Relaxed structures from a DFT study of a Ga vacancy near the interface of pseudomorphic Al0.5Ga0.5N on GaN(0001)

They can include metastable forms and reference structures, such as a clean host or a free molecule. Learned potentials proposed many of the starting structures, and made any amorphous part.

A periodic cell (Al40Ga119N160, charge +1, net moment 4 μB), relaxed in r2SCAN:
319
Lattice="12.7344 0 0 0 11.0283 0 0 0 25.6158" pbc="T T T"
N 0 1.84 0.729
N 3.182 1.838 0.683
N 6.37 1.841 0.724
N 9.546 1.839 0.679
N 1.589 4.599 0.676
N 4.779 4.598 0.725
N 7.956 4.594 0.682
N 11.141 4.598 0.724
N 12.731 7.35 0.679
N 3.185 7.352 0.724
N 6.365 7.352 0.681
N 9.551 7.354 0.727
N 1.593 10.11 0.729
N 4.776 10.107 0.676
N 7.96 10.111 0.726
N 11.137 10.107 0.676
Ga 1.596 0.923 1.327
Ga 4.776 0.913 1.32
Ga 7.963 0.922 1.342
Ga 11.13 0.914 1.32
Ga 0.004 3.687 1.332
Ga 3.178 3.681 1.32
Ga 6.372 3.68 1.343
Ga 9.544 3.674 1.331
Ga 1.586 6.433 1.33
Ga 4.782 6.437 1.342
Ga 7.953 6.43 1.331
Ga 11.145 6.437 1.342
Ga 3.194 9.191 1.332
Ga 6.363 9.186 1.33
Ga 9.553 9.192 1.343
Ga 12.722 9.185 1.32
N 1.592 0.921 3.313
N 4.777 0.913 3.283
N 7.96 0.919 3.302
N 11.134 0.913 3.283
N 0.003 3.686 3.291
N 3.179 3.684 3.283
N 6.367 3.676 3.304
N 9.549 3.674 3.296
N 1.589 6.437 3.296
N 4.777 6.435 3.302
N 7.956 6.43 3.295
N 11.143 6.435 3.302
N 3.192 9.191 3.291
N 6.365 9.188 3.295
N 9.55 9.191 3.303
N 12.724 9.188 3.283
Ga 3.188 1.842 3.886
Ga 6.367 1.837 3.922
Ga 9.549 1.838 3.926
Ga 12.728 1.841 3.881
Ga 1.592 4.601 3.924
Ga 4.774 4.596 3.922
Ga 7.959 4.595 3.93
Ga 11.14 4.597 3.922
Ga 3.185 7.353 3.922
Ga 6.369 7.352 3.929
Ga 9.547 7.351 3.925
Ga 12.731 7.354 3.926
Ga 1.59 10.104 3.882
Ga 4.779 10.109 3.924
Ga 7.957 10.108 3.925
Ga 11.139 10.109 3.924
N 3.391 1.96 5.812
N 12.525 1.96 5.81
N 1.591 9.87 5.81
N 6.375 1.838 5.887
N 9.542 1.839 5.889
N 1.591 4.608 5.89
N 4.78 4.602 5.887
N 7.958 4.593 5.891
N 11.135 4.602 5.887
N 3.189 7.347 5.888
N 12.727 7.347 5.89
N 6.37 7.352 5.89
N 9.545 7.351 5.888
N 4.784 10.105 5.89
N 7.958 10.108 5.888
N 11.132 10.105 5.89
Ga 4.812 0.889 6.548
Ga 7.957 0.911 6.529
Ga 11.105 0.889 6.549
Ga 0.005 3.726 6.548
Ga 3.175 3.726 6.548
Ga 6.369 3.676 6.526
Ga 9.546 3.676 6.526
Ga 1.591 6.448 6.529
Ga 4.786 6.437 6.529
Ga 7.958 6.429 6.526
Ga 11.128 6.437 6.529
Ga 3.228 9.176 6.549
Ga 6.378 9.183 6.529
Ga 9.538 9.182 6.528
Ga 12.688 9.177 6.549
N 4.783 0.914 8.488
N 7.957 0.916 8.484
N 11.133 0.914 8.489
N 3.183 3.688 8.489
N 6.366 3.675 8.484
N 9.549 3.675 8.482
N 12.732 3.687 8.491
N 1.591 6.435 8.484
N 4.777 6.435 8.485
N 7.958 6.433 8.482
N 11.137 6.435 8.485
N 3.191 9.186 8.491
N 6.366 9.191 8.483
N 9.549 9.19 8.486
N 12.724 9.186 8.489
N 1.59 0.92 8.742
Ga 6.375 1.841 9.129
Ga 9.54 1.842 9.127
Ga 3.23 1.866 9.13
Ga 12.686 1.865 9.134
Ga 1.591 4.602 9.136
Ga 4.784 4.602 9.129
Ga 7.959 4.598 9.121
Ga 11.129 4.602 9.129
Ga 3.186 7.342 9.13
Ga 12.729 7.343 9.128
Ga 6.371 7.354 9.124
Ga 9.544 7.352 9.127
Ga 1.589 10.056 9.134
Ga 4.782 10.106 9.137
Ga 7.957 10.107 9.128
Ga 11.135 10.106 9.137
N 3.192 1.844 11.082
N 6.365 1.837 11.081
N 9.55 1.839 11.075
N 12.723 1.842 11.089
N 1.592 4.598 11.081
N 4.773 4.595 11.081
N 7.96 4.596 11.073
N 11.137 4.595 11.081
N 3.181 7.35 11.082
N -0.001 7.352 11.076
N 6.369 7.354 11.075
N 9.546 7.351 11.08
N 1.588 10.099 11.089
N 4.777 10.11 11.081
N 7.955 10.108 11.081
N 11.142 10.11 11.081
Ga 1.591 0.92 11.711
Ga 4.779 0.916 11.731
Ga 7.959 0.919 11.716
Ga 11.132 0.916 11.731
Ga 3.182 3.683 11.731
Ga 6.369 3.678 11.715
Ga 9.545 3.676 11.726
Ga 12.732 3.685 11.72
Ga 1.588 6.435 11.729
Ga 4.778 6.435 11.716
Ga 7.955 6.431 11.724
Ga 11.139 6.435 11.716
Ga 3.189 9.187 11.721
Ga 6.367 9.187 11.728
Ga 9.547 9.189 11.717
Ga 12.725 9.185 11.732
N 1.622 0.938 13.659
N 4.744 0.901 13.688
N 7.989 0.938 13.663
N 11.11 0.901 13.689
N 0.03 3.696 13.665
N 3.151 3.659 13.688
N 6.398 3.695 13.662
N 9.518 3.658 13.686
N 1.559 6.416 13.688
N 7.926 6.415 13.686
N 4.806 6.452 13.663
N 11.173 6.452 13.663
N 3.214 9.209 13.665
N 6.335 9.172 13.687
N 9.581 9.209 13.664
N 12.701 9.172 13.689
Ga 0 1.839 14.286
Al 3.182 1.839 14.273
Ga 6.369 1.84 14.287
Al 9.549 1.839 14.274
Al 1.591 4.596 14.275
Ga 4.777 4.597 14.286
Al 7.958 4.596 14.272
Ga 11.141 4.597 14.287
Ga 3.184 7.352 14.288
Al 6.367 7.352 14.273
Ga 9.55 7.353 14.286
Al 12.733 7.352 14.275
Ga 1.592 10.111 14.286
Al 4.776 10.109 14.274
Ga 7.959 10.111 14.287
Al 11.14 10.109 14.275
N 3.149 1.819 16.164
N 9.517 1.819 16.165
N 0.029 1.856 16.239
N 6.396 1.856 16.24
N 1.558 4.577 16.165
N 4.804 4.613 16.24
N 7.925 4.576 16.164
N 11.171 4.613 16.24
N 6.333 7.333 16.164
N 12.7 7.333 16.165
N 3.212 7.37 16.241
N 9.579 7.37 16.24
N 1.62 10.127 16.239
N 4.741 10.091 16.165
N 7.987 10.127 16.24
N 11.108 10.091 16.165
Al 1.595 0.922 16.808
Ga 4.766 0.915 16.812
Al 7.962 0.922 16.807
Ga 11.133 0.915 16.812
Al 0.003 3.679 16.807
Ga 3.175 3.672 16.812
Al 6.371 3.679 16.807
Ga 9.541 3.672 16.812
Ga 1.583 6.429 16.813
Al 4.779 6.436 16.807
Ga 7.95 6.429 16.811
Al 11.146 6.436 16.808
Al 3.187 9.194 16.807
Ga 6.358 9.186 16.812
Al 9.554 9.193 16.807
Ga 12.725 9.186 16.812
N 1.626 0.94 18.699
N 7.993 0.94 18.699
N 0.034 3.697 18.699
N 6.401 3.697 18.699
N 4.809 6.454 18.699
N 11.176 6.454 18.699
N 3.217 9.211 18.699
N 9.585 9.211 18.699
N 4.742 0.901 18.769
N 11.11 0.901 18.769
N 3.151 3.658 18.768
N 9.518 3.658 18.768
N 1.559 6.415 18.769
N 7.926 6.415 18.768
N 6.334 9.172 18.768
N 12.701 9.172 18.769
Ga 0.006 1.843 19.339
Al 3.178 1.836 19.338
Ga 6.374 1.843 19.338
Al 9.545 1.836 19.337
Al 1.586 4.593 19.337
Ga 4.782 4.6 19.338
Al 7.953 4.593 19.337
Ga 11.149 4.6 19.338
Al 6.362 7.35 19.337
Ga 3.19 7.357 19.338
Ga 9.557 7.357 19.338
Al 12.729 7.35 19.337
Ga 1.598 10.114 19.339
Al 4.77 10.107 19.337
Ga 7.966 10.114 19.338
Al 11.137 10.107 19.337
N 3.147 1.818 21.23
N 9.514 1.818 21.229
N 1.556 4.575 21.229
N 7.923 4.575 21.228
N 6.331 7.332 21.228
N 12.698 7.332 21.229
N 4.739 10.089 21.229
N 11.106 10.089 21.229
N 0.03 1.857 21.3
N 6.397 1.857 21.299
N 4.806 4.614 21.299
N 11.173 4.614 21.299
N 3.214 7.371 21.299
N 9.581 7.371 21.298
N 1.622 10.128 21.3
N 7.989 10.128 21.298
Al 1.595 0.922 21.866
Ga 4.766 0.915 21.864
Al 7.962 0.922 21.865
Ga 11.133 0.915 21.864
Al 0.003 3.68 21.866
Ga 3.174 3.672 21.864
Al 6.371 3.68 21.866
Ga 9.541 3.672 21.864
Ga 1.582 6.429 21.863
Al 4.779 6.437 21.865
Ga 7.949 6.428 21.865
Al 11.145 6.437 21.865
Al 3.187 9.193 21.866
Ga 6.358 9.185 21.864
Al 9.553 9.193 21.865
Ga 12.725 9.186 21.864
N 1.627 0.941 23.764
N 4.741 0.9 23.826
N 7.994 0.94 23.761
N 11.107 0.9 23.826
N 0.034 3.698 23.763
N 3.149 3.657 23.826
N 6.403 3.698 23.761
N 9.515 3.657 23.824
N 1.557 6.415 23.823
N 7.924 6.414 23.825
N 4.811 6.455 23.761
N 11.177 6.455 23.761
N 3.219 9.211 23.762
N 6.333 9.17 23.824
N 9.585 9.211 23.761
N 12.7 9.171 23.826
Ga 0.003 1.842 24.384
Al 3.181 1.838 24.393
Ga 6.373 1.842 24.384
Al 9.546 1.838 24.393
Al 1.589 4.596 24.391
Ga 4.782 4.599 24.385
Al 7.956 4.595 24.396
Ga 11.144 4.6 24.384
Al 12.73 7.35 24.393
Ga 3.188 7.354 24.384
Al 6.364 7.351 24.395
Ga 9.554 7.356 24.387
Ga 1.596 10.112 24.384
Al 4.774 10.107 24.391
Ga 7.963 10.113 24.386
Al 11.137 10.107 24.391

A periodic cell (Al40Ga119N160, charge +4, net moment 1 μB), relaxed in r2SCAN:
319
Lattice="12.7344 0 0 0 11.0283 0 0 0 25.6158" pbc="T T T"
N 0.002 1.834 0.733
N 3.203 1.838 0.677
N 6.385 1.833 0.72
N 9.564 1.827 0.693
N 1.586 4.577 0.693
N 4.79 4.587 0.722
N 7.967 4.585 0.681
N 11.157 4.577 0.744
N -0.001 7.326 0.684
N 3.192 7.325 0.723
N 6.374 7.342 0.678
N 9.561 7.341 0.73
N 4.794 10.102 0.67
N 7.969 10.103 0.724
N 11.135 10.109 0.689
N 1.601 10.099 0.792
Ga 4.795 0.911 1.294
Ga 7.975 0.913 1.324
Ga 11.145 0.913 1.328
Ga 1.61 0.958 1.265
Ga 3.192 3.679 1.305
Ga 6.385 3.67 1.323
Ga 9.549 3.665 1.32
Ga 1.591 6.411 1.312
Ga 4.799 6.42 1.321
Ga 7.96 6.418 1.313
Ga 11.143 6.413 1.333
Ga 3.24 9.156 1.262
Ga 6.382 9.173 1.305
Ga 9.55 9.177 1.324
Ga 12.694 9.153 1.258
Ga 0.008 3.662 1.354
N 1.625 0.919 3.305
N 4.798 0.904 3.271
N 7.98 0.91 3.297
N 11.175 0.909 3.336
N 3.189 3.674 3.281
N 6.378 3.668 3.296
N 9.557 3.664 3.297
N 1.592 6.412 3.298
N 4.786 6.425 3.296
N 7.962 6.42 3.289
N 11.153 6.406 3.31
N 3.219 9.161 3.294
N 6.376 9.177 3.284
N 9.559 9.173 3.299
N 12.718 9.164 3.301
N 0.018 3.617 3.363
Ga 1.606 10.085 3.446
Ga 3.225 1.838 3.865
Ga 6.388 1.833 3.898
Ga 9.559 1.837 3.91
Ga 1.602 4.575 3.923
Ga 4.79 4.585 3.897
Ga 7.966 4.587 3.914
Ga 11.148 4.563 3.921
Ga 0.003 7.318 3.901
Ga 3.191 7.316 3.886
Ga 6.38 7.342 3.905
Ga 9.551 7.33 3.906
Ga 4.806 10.11 3.881
Ga 7.966 10.101 3.894
Ga 11.126 10.098 3.902
Ga 0.045 1.779 3.95
N 3.394 1.961 5.794
N 6.383 1.838 5.873
N 9.562 1.841 5.881
N 11.165 4.541 5.895
N 1.585 4.593 5.899
N 4.782 4.597 5.873
N 7.963 4.589 5.883
N 0.002 7.339 5.877
N 3.168 7.342 5.867
N 9.553 7.332 5.88
N 6.367 7.356 5.878
N 4.787 10.121 5.86
N 7.957 10.117 5.867
N 11.109 10.109 5.877
N 0.145 1.706 6.103
Ga 4.816 0.913 6.521
Ga 7.957 0.919 6.517
Ga 3.183 3.723 6.524
Ga 6.375 3.674 6.514
Ga 9.539 3.675 6.534
Ga 1.586 6.428 6.543
Ga 4.81 6.406 6.515
Ga 7.953 6.418 6.52
Ga 11.107 6.375 6.526
Ga 6.413 9.18 6.518
Ga 9.486 9.156 6.523
Ga 11.034 0.872 6.582
Ga 0.022 3.705 6.598
Ga 3.478 9.029 6.604
Ga 12.424 9.023 6.623
N 0.977 0.798 6.749
N 1.16 0.872 8.013
N 3.166 9.218 8.448
N 4.761 0.921 8.463
N 7.935 0.922 8.469
N 11.068 0.923 8.494
N 3.159 3.711 8.469
N 6.345 3.688 8.472
N 9.528 3.689 8.481
N 12.703 3.74 8.517
N 1.576 6.448 8.481
N 7.938 6.446 8.47
N 4.754 6.465 8.465
N 11.118 6.451 8.472
N 6.343 9.207 8.464
N 9.525 9.197 8.471
N 12.688 9.181 8.473
Ga 1.552 10.079 9.042
Ga 6.391 1.863 9.135
Ga 9.488 1.868 9.149
Ga 12.582 1.937 9.13
Ga 4.792 4.647 9.136
Ga 7.94 4.616 9.13
Ga 6.362 7.37 9.129
Ga 9.521 7.361 9.135
Ga 7.937 10.118 9.137
Ga 3.417 2.005 9.2
Ga 1.572 4.623 9.164
Ga 11.087 4.633 9.156
Ga 3.161 7.339 9.151
Ga 12.71 7.322 9.156
Ga 4.786 10.13 9.153
Ga 11.081 10.123 9.165
N 12.717 1.853 11.037
N 1.571 10.152 10.973
N 3.168 1.858 11.052
N 6.344 1.851 11.07
N 9.531 1.856 11.077
N 1.579 4.618 11.084
N 4.754 4.612 11.07
N 7.941 4.61 11.068
N 11.119 4.612 11.087
N 3.162 7.375 11.072
N 6.352 7.368 11.064
N 9.531 7.364 11.074
N 12.721 7.371 11.075
N 4.761 10.125 11.067
N 7.938 10.121 11.074
N 11.123 10.124 11.077
Ga 1.565 0.937 11.701
Ga 7.943 0.929 11.734
Ga 11.115 0.933 11.737
Ga 6.355 3.695 11.728
Ga 9.525 3.693 11.746
Ga 12.715 3.701 11.729
Ga 7.94 6.444 11.737
Ga 4.766 6.456 11.729
Ga 11.12 6.452 11.738
Ga 3.163 9.217 11.706
Ga 6.355 9.195 11.741
Ga 9.527 9.197 11.734
Ga 12.717 9.211 11.718
Ga 4.775 0.921 11.751
Ga 3.164 3.717 11.755
Ga 1.573 6.455 11.751
N 1.612 0.95 13.629
N 3.194 9.228 13.638
N 4.729 0.914 13.681
N 7.976 0.949 13.664
N 11.102 0.916 13.677
N 0.019 3.704 13.657
N 3.14 3.668 13.685
N 6.384 3.706 13.66
N 9.506 3.671 13.689
N 1.549 6.429 13.687
N 7.914 6.427 13.684
N 4.792 6.466 13.66
N 11.163 6.466 13.666
N 6.321 9.184 13.683
N 9.569 9.221 13.663
N 12.699 9.191 13.663
Al 3.169 1.848 14.282
Ga 6.359 1.853 14.302
Al 9.538 1.851 14.284
Ga 12.725 1.851 14.295
Al 1.577 4.607 14.287
Ga 4.768 4.61 14.302
Al 7.946 4.608 14.285
Ga 11.13 4.608 14.3
Ga 3.172 7.37 14.296
Al 6.356 7.363 14.285
Ga 9.538 7.364 14.302
Al 12.723 7.368 14.282
Ga 1.581 10.126 14.294
Al 4.76 10.118 14.28
Ga 7.947 10.121 14.302
Al 11.132 10.121 14.277
N 3.139 1.825 16.162
N 9.511 1.825 16.167
N 0.024 1.861 16.237
N 6.386 1.862 16.243
N 1.55 4.585 16.167
N 4.795 4.62 16.243
N 7.916 4.583 16.168
N 11.165 4.62 16.242
N 6.325 7.341 16.167
N 12.694 7.346 16.165
N 3.204 7.381 16.238
N 9.572 7.377 16.244
N 1.613 10.137 16.235
N 4.73 10.097 16.162
N 7.979 10.133 16.243
N 11.104 10.098 16.161
Al 1.588 0.929 16.82
Ga 4.757 0.92 16.822
Al 7.956 0.929 16.817
Ga 11.127 0.92 16.821
Ga 3.166 3.678 16.822
Al 6.364 3.687 16.818
Ga 9.534 3.678 16.821
Al 12.731 3.686 16.817
Ga 1.574 6.438 16.821
Al 4.771 6.445 16.817
Ga 7.942 6.435 16.823
Al 11.14 6.444 16.817
Al 3.179 9.202 16.818
Ga 6.349 9.193 16.822
Al 9.549 9.2 16.816
Ga 12.718 9.195 16.823
N 1.622 0.941 18.707
N 7.99 0.943 18.704
N 0.03 3.698 18.705
N 6.397 3.7 18.705
N 4.804 6.458 18.705
N 11.175 6.457 18.705
N 3.212 9.215 18.706
N 9.583 9.215 18.705
N 4.737 0.903 18.775
N 11.108 0.903 18.774
N 3.147 3.659 18.774
N 9.515 3.661 18.773
N 1.555 6.419 18.775
N 7.923 6.418 18.774
N 6.33 9.176 18.774
N 12.7 9.176 18.776
Ga 0.004 1.845 19.346
Al 3.174 1.838 19.346
Ga 6.371 1.845 19.342
Al 9.543 1.839 19.341
Al 1.583 4.595 19.341
Ga 4.779 4.602 19.342
Al 7.952 4.595 19.342
Ga 11.146 4.602 19.343
Ga 3.186 7.36 19.345
Al 6.359 7.352 19.341
Ga 9.555 7.36 19.342
Al 12.726 7.353 19.345
Ga 1.595 10.117 19.349
Al 4.766 10.109 19.344
Ga 7.963 10.117 19.341
Al 11.135 10.109 19.345
N 3.146 1.816 21.241
N 9.517 1.817 21.235
N 1.555 4.574 21.235
N 7.926 4.573 21.235
N 6.332 7.33 21.234
N 12.698 7.332 21.242
N 4.738 10.087 21.24
N 11.109 10.087 21.241
N 0.032 1.854 21.312
N 6.399 1.854 21.304
N 4.806 4.611 21.304
N 11.174 4.611 21.306
N 3.213 7.37 21.31
N 9.582 7.368 21.306
N 1.622 10.126 21.316
N 7.991 10.126 21.304
Al 1.596 0.919 21.871
Ga 4.77 0.914 21.858
Al 7.966 0.92 21.863
Ga 11.132 0.914 21.861
Al 0.003 3.678 21.864
Ga 3.175 3.673 21.86
Al 6.373 3.677 21.861
Ga 9.543 3.67 21.864
Ga 1.582 6.424 21.861
Al 4.782 6.433 21.861
Ga 7.951 6.426 21.86
Al 11.145 6.431 21.866
Al 3.187 9.19 21.869
Ga 6.362 9.182 21.857
Al 9.555 9.189 21.864
Ga 12.725 9.184 21.868
N 1.63 0.932 23.786
N 4.749 0.896 23.828
N 8.003 0.935 23.767
N 11.111 0.895 23.833
N 9.523 3.65 23.835
N 0.037 3.691 23.769
N 3.152 3.654 23.831
N 6.409 3.693 23.764
N 1.559 6.403 23.833
N 4.817 6.448 23.763
N 7.93 6.407 23.829
N 11.18 6.443 23.77
N 3.22 9.205 23.782
N 6.34 9.164 23.825
N 9.591 9.204 23.768
N 12.704 9.165 23.852
Ga -0.001 1.84 24.369
Al 3.195 1.837 24.375
Ga 6.383 1.839 24.368
Al 9.554 1.832 24.391
Al 1.59 4.583 24.389
Ga 4.788 4.592 24.369
Al 7.963 4.589 24.385
Ga 11.151 4.588 24.383
Ga 3.193 7.335 24.363
Al 6.372 7.344 24.381
Ga 9.557 7.346 24.375
Al 12.733 7.334 24.381
Ga 1.599 10.104 24.377
Al 4.788 10.105 24.371
Ga 7.968 10.107 24.371
Al 11.135 10.107 24.383

A periodic cell (Al40Ga119N160, charge +3), relaxed in r2SCAN:
319
Lattice="12.7344 0 0 0 11.0283 0 0 0 25.6158" pbc="T T T"
N 3.188 1.833 0.682
N 6.362 1.825 0.746
N 9.55 1.823 0.7
N 12.725 1.835 0.728
N 1.587 4.572 0.701
N 4.771 4.576 0.742
N 7.954 4.581 0.689
N 11.145 4.576 0.742
N 3.187 7.324 0.725
N 6.362 7.34 0.687
N 9.55 7.342 0.732
N 12.725 7.322 0.68
N 4.783 10.111 0.69
N 7.958 10.104 0.735
N 11.125 10.11 0.69
N 1.591 10.093 0.78
Ga 4.764 0.917 1.342
Ga 7.961 0.914 1.348
Ga 11.139 0.917 1.342
Ga 1.594 0.95 1.27
Ga 3.178 3.659 1.345
Ga 6.373 3.667 1.345
Ga 9.539 3.661 1.332
Ga 1.584 6.409 1.315
Ga 4.788 6.412 1.337
Ga 7.951 6.416 1.325
Ga 11.133 6.412 1.337
Ga 12.684 9.149 1.258
Ga 3.228 9.155 1.272
Ga 6.37 9.173 1.321
Ga 9.542 9.178 1.334
Ga 0 3.664 1.358
N 1.59 0.897 3.28
N 4.734 0.919 3.343
N 7.958 0.916 3.321
N 11.174 0.919 3.343
N 0.011 3.631 3.347
N 3.166 3.629 3.339
N 6.365 3.662 3.311
N 9.547 3.66 3.304
N 1.587 6.416 3.291
N 4.773 6.407 3.308
N 7.954 6.418 3.298
N 11.141 6.407 3.308
N 3.205 9.157 3.298
N 6.359 9.177 3.297
N 9.551 9.179 3.305
N 12.704 9.154 3.289
Ga 1.586 10.072 3.459
Ga 6.356 1.832 3.935
Ga 9.556 1.832 3.939
Ga 1.589 4.586 3.937
Ga 4.77 4.564 3.926
Ga 7.957 4.581 3.93
Ga 11.14 4.563 3.926
Ga 3.183 7.313 3.9
Ga 6.367 7.334 3.922
Ga 9.545 7.333 3.918
Ga 12.728 7.313 3.904
Ga 4.787 10.105 3.907
Ga 7.955 10.102 3.91
Ga 11.126 10.105 3.907
Ga 0.051 1.8 3.974
Ga 3.126 1.801 3.979
N 6.301 1.819 5.901
N 9.611 1.819 5.903
N 4.741 4.544 5.891
N 11.17 4.543 5.892
N 1.589 4.643 5.892
N 7.956 4.574 5.893
N 0.003 7.341 5.871
N 3.174 7.341 5.87
N 6.356 7.343 5.888
N 9.555 7.342 5.886
N 4.768 10.122 5.871
N 7.955 10.117 5.875
N 11.144 10.122 5.871
N 0.309 1.772 6.047
N 2.87 1.774 6.048
Ga 7.955 0.925 6.53
Ga 6.359 3.661 6.537
Ga 9.553 3.662 6.537
Ga 4.798 6.375 6.531
Ga 7.956 6.415 6.528
Ga 11.113 6.375 6.531
Ga 6.406 9.181 6.529
Ga 9.504 9.18 6.528
Ga 4.696 0.906 6.563
Ga 11.216 0.906 6.564
N 1.588 1.063 6.579
Ga 0.056 3.7 6.568
Ga 3.121 3.701 6.567
Ga 1.589 6.446 6.553
Ga 3.471 9.021 6.624
Ga 12.439 9.021 6.624
N 1.588 1.038 8.164
N 4.762 0.941 8.482
N 7.955 0.938 8.474
N 11.149 0.941 8.482
N 3.179 3.733 8.493
N 6.361 3.696 8.482
N 9.55 3.696 8.48
N 12.732 3.732 8.495
N 1.588 6.467 8.485
N 4.767 6.46 8.474
N 7.955 6.45 8.474
N 11.143 6.46 8.474
N 3.183 9.217 8.461
N 6.36 9.211 8.469
N 9.551 9.21 8.471
N 12.728 9.217 8.46
Ga 1.587 10.183 9.004
Ga 3.189 1.899 9.072
Ga 6.369 1.863 9.129
Ga 9.541 1.865 9.127
Ga 12.721 1.898 9.075
Ga 4.783 4.623 9.142
Ga 7.956 4.613 9.129
Ga 11.125 4.623 9.142
Ga 6.37 7.369 9.128
Ga 9.541 7.368 9.131
Ga 4.798 10.148 9.148
Ga 7.954 10.131 9.132
Ga 11.115 10.148 9.149
Ga 1.589 4.633 9.155
Ga 0.001 7.352 9.153
Ga 3.175 7.351 9.155
N 0.009 1.855 11.019
N 3.166 1.857 11.013
N 1.586 10.161 10.965
N 6.359 1.855 11.07
N 9.551 1.858 11.064
N 1.59 4.627 11.081
N 4.769 4.617 11.079
N 7.957 4.615 11.069
N 11.136 4.617 11.079
N 0 7.381 11.073
N 3.175 7.379 11.078
N 6.364 7.373 11.066
N 9.545 7.37 11.072
N 4.775 10.131 11.066
N 7.953 10.125 11.071
N 11.14 10.131 11.067
Ga 1.589 0.946 11.697
Ga 4.763 0.945 11.713
Ga 7.956 0.938 11.717
Ga 11.143 0.945 11.713
Ga 3.177 3.694 11.719
Ga 6.366 3.696 11.72
Ga 9.543 3.694 11.73
Ga 12.732 3.696 11.709
Ga 7.953 6.449 11.729
Ga 1.586 6.457 11.743
Ga 4.776 6.456 11.725
Ga 11.136 6.456 11.725
Ga 0.005 9.225 11.703
Ga 3.17 9.227 11.692
Ga 6.365 9.204 11.732
Ga 9.545 9.206 11.722
N 1.62 0.952 13.634
N 0.028 3.705 13.648
N 3.202 9.232 13.633
N 4.735 0.92 13.665
N 11.113 0.92 13.666
N 7.987 0.953 13.656
N 3.148 3.669 13.671
N 6.394 3.71 13.658
N 9.516 3.674 13.681
N 1.557 6.433 13.685
N 7.924 6.432 13.682
N 4.801 6.47 13.661
N 11.172 6.469 13.661
N 6.33 9.188 13.68
N 9.58 9.225 13.658
N 12.708 9.195 13.657
Ga -0.001 1.853 14.284
Al 3.178 1.852 14.27
Ga 6.363 1.854 14.284
Al 9.548 1.853 14.271
Al 1.588 4.607 14.271
Ga 4.772 4.61 14.287
Al 7.955 4.61 14.276
Ga 11.141 4.61 14.287
Ga 3.181 7.375 14.285
Al 6.364 7.367 14.277
Ga 9.548 7.368 14.291
Al 12.731 7.373 14.272
Ga 1.59 10.13 14.286
Al 4.767 10.127 14.264
Ga 7.957 10.126 14.289
Al 11.143 10.127 14.265
N 3.144 1.828 16.158
N 9.516 1.828 16.16
N 0.028 1.864 16.233
N 6.391 1.864 16.235
N 1.555 4.587 16.16
N 4.799 4.622 16.236
N 7.922 4.586 16.164
N 11.17 4.623 16.236
N 6.33 7.344 16.165
N 12.698 7.348 16.16
N 3.209 7.384 16.235
N 9.577 7.38 16.24
N 1.618 10.139 16.234
N 4.735 10.101 16.155
N 7.985 10.136 16.238
N 11.109 10.101 16.156
Al 1.593 0.932 16.811
Ga 4.762 0.923 16.812
Al 7.96 0.932 16.807
Ga 11.132 0.923 16.813
Al 0.002 3.688 16.808
Ga 3.171 3.68 16.813
Al 6.367 3.688 16.807
Ga 9.539 3.681 16.812
Ga 1.58 6.44 16.811
Al 4.775 6.446 16.808
Ga 7.947 6.438 16.815
Al 11.145 6.446 16.808
Al 3.184 9.205 16.81
Ga 6.353 9.196 16.812
Al 9.553 9.203 16.807
Ga 12.723 9.197 16.815
N 1.623 0.943 18.703
N 7.99 0.945 18.7
N 0.032 3.7 18.701
N 6.398 3.701 18.7
N 4.805 6.458 18.701
N 11.175 6.458 18.701
N 3.214 9.216 18.703
N 9.583 9.216 18.701
N 4.739 0.905 18.771
N 11.108 0.905 18.771
N 3.148 3.661 18.77
N 9.516 3.662 18.77
N 1.557 6.42 18.77
N 7.924 6.419 18.772
N 6.331 9.178 18.771
N 12.7 9.177 18.773
Ga 0.004 1.847 19.34
Al 3.175 1.839 19.34
Ga 6.372 1.847 19.338
Al 9.542 1.84 19.337
Al 1.584 4.596 19.336
Ga 4.78 4.603 19.337
Al 7.951 4.596 19.338
Ga 11.146 4.603 19.337
Ga 3.188 7.361 19.34
Al 6.359 7.354 19.337
Ga 9.555 7.361 19.338
Al 12.727 7.354 19.34
Ga 1.596 10.118 19.343
Al 4.767 10.111 19.34
Ga 7.963 10.119 19.337
Al 11.135 10.111 19.34
N 3.144 1.816 21.239
N 9.511 1.817 21.234
N 1.553 4.573 21.233
N 7.92 4.572 21.236
N 6.329 7.331 21.234
N 12.696 7.332 21.239
N 4.736 10.088 21.239
N 11.105 10.087 21.238
N 0.029 1.854 21.309
N 6.396 1.855 21.304
N 4.804 4.611 21.304
N 11.17 4.611 21.304
N 3.212 7.37 21.31
N 9.578 7.369 21.304
N 1.62 10.126 21.314
N 7.987 10.127 21.305
Al 1.593 0.92 21.87
Ga 4.767 0.914 21.861
Al 7.96 0.921 21.867
Ga 11.128 0.914 21.86
Al 0.001 3.679 21.864
Ga 3.172 3.672 21.861
Al 6.368 3.676 21.867
Ga 9.539 3.669 21.865
Ga 1.58 6.423 21.86
Al 4.779 6.431 21.864
Ga 7.947 6.426 21.862
Al 11.14 6.431 21.864
Al 3.186 9.191 21.869
Ga 6.357 9.183 21.861
Al 9.55 9.19 21.865
Ga 12.721 9.184 21.865
N 1.624 0.932 23.784
N 4.741 0.895 23.832
N 7.992 0.935 23.774
N 11.102 0.895 23.832
N 9.514 3.648 23.837
N 0.033 3.692 23.769
N 3.146 3.651 23.832
N 6.399 3.689 23.773
N 1.555 6.401 23.834
N 4.811 6.443 23.768
N 7.922 6.406 23.832
N 11.172 6.443 23.768
N 3.217 9.204 23.784
N 6.332 9.164 23.833
N 9.582 9.204 23.77
N 12.696 9.164 23.848
Al 3.187 1.835 24.383
Ga 6.37 1.835 24.389
Al 9.544 1.831 24.399
Ga 12.726 1.84 24.371
Al 1.587 4.58 24.397
Ga 4.777 4.587 24.386
Al 7.954 4.586 24.394
Ga 11.143 4.587 24.386
Ga 3.188 7.335 24.368
Al 6.364 7.343 24.39
Ga 9.55 7.346 24.38
Al 12.726 7.332 24.381
Ga 1.593 10.102 24.378
Al 4.78 10.108 24.386
Ga 7.96 10.108 24.382
Al 11.128 10.108 24.387
